GGA-PBEsol predicts that zinc gallium tin nitride (ZnGa$_2$SnN$_4$) (Pm, #6) has a VRH shear modulus G of 82.34 GPa, a Hill Young's modulus E$_H$ of 211.7 GPa, a polycrystalline Poisson's ratio ν (Hill average) of 0.285, a longitudinal wave velocity of the polycrystalline aggregate of 6.563 km s⁻¹ and a transverse acoustic velocity v$_T$ in polycrystalline form of 3.597 km s⁻¹.

PET-OMat-S (machine-learned potential) predicts that titanium germanide (Ti$_2$Ge$_3$) (C2/m, #12) has a VRH shear modulus G of 64.35 GPa, a Hill Young's modulus E$_H$ of 159.0 GPa, a polycrystalline Poisson's ratio ν (Hill average) of 0.235, a longitudinal wave velocity of the polycrystalline aggregate of 5.418 km s⁻¹, a transverse acoustic velocity v$_T$ in polycrystalline form of 3.187 km s⁻¹ and a Debye temperature from elastic constants of 413.6 K.